DFT results

r2SCAN meta-GGA run on GeTa₁₀Mo₆Se₃₁(011̄5) in R3m, rhombohedral, slab: large finished: r2SCAN-calculated hydrogen adsorption energy ΔE_H = -0.38 eV
r2SCAN meta-GGA run on Pd₉Si₂ in Pnma, orthorhombic finished: r2SCAN-calculated hydrogen adsorption energy ΔE_H = -0.55 eV, r2SCAN-calculated sulfur adsorption energy ΔE_S = -2.00 eV, r2SCAN-calculated ΔΔE_ads(H − S) = 1.45 eV